Calculated properties

gaseous AlFCl, name: chlorofluoroaluminium by binary-encounter-Bethe (BEB) theory on Hartree-Fock orbitals with an ωB97M-V threshold (remark: not checked against measurements) → maximum total EI cross section 6.66 Å², peak position of the electron-impact ionization cross section 73 eV
gaseous PH2(NCO), name: (isocyanato)phosphine by binary-encounter-Bethe (BEB) theory on Hartree-Fock orbitals with an ωB97M-V threshold (remark: not checked against measurements) → maximum total EI cross section 7.91 Å², peak position of the electron-impact ionization cross section 80 eV
gaseous CH3CCl3, name: 1,1,1-trichloroethane by binary-encounter-Bethe (BEB) theory on Hartree-Fock orbitals with an ωB97M-V threshold → maximum total EI cross section 13.4 Å²
gaseous MoCp2(NH2), name: amidobis(cyclopentadienyl)molybdenum by binary-encounter-Bethe (BEB) theory on Hartree-Fock orbitals with an ωB97M-V threshold (remark: not checked against measurements; Hartree-Fock's electronic state may differ from DFT's) → maximum total EI cross section 30.4 Å², peak position of the electron-impact ionization cross section 72 eV
gaseous Al(dmae), name: (2-dimethylaminoethoxo)aluminium by binary-encounter-Bethe (BEB) theory on Hartree-Fock orbitals with an ωB97M-V threshold (remark: not checked against measurements) → maximum total EI cross section 16.8 Å², peak position of the electron-impact ionization cross section 72 eV
gaseous InCl2(NMe2), name: dichloro(dimethylamido)indium by binary-encounter-Bethe (BEB) theory on Hartree-Fock orbitals with an ωB97M-V threshold (remark: not checked against measurements) → maximum total EI cross section 17.2 Å², peak position of the electron-impact ionization cross section 76 eV
gaseous Hf(NCO)2, name: bis(isocyanato)hafnium by binary-encounter-Bethe (BEB) theory on Hartree-Fock orbitals with an ωB97M-V threshold (remark: not checked against measurements; Hartree-Fock's electronic state may differ from DFT's) → maximum total EI cross section 12.5 Å², peak position of the electron-impact ionization cross section 83 eV
gaseous Ru(allyl)Br(CO)2, name: (allyl)bromodicarbonylruthenium by binary-encounter-Bethe (BEB) theory on Hartree-Fock orbitals with an ωB97M-V threshold (remark: not checked against measurements; Hartree-Fock's electronic state may differ from DFT's) → maximum total EI cross section 20.7 Å², peak position of the electron-impact ionization cross section 78 eV